When orthorhombic BiGaInAs in Pmm2 ((3,3) superlattice) is calculated with DFT-PBEsol, the average volume per atom is 29.8 Å3/atom.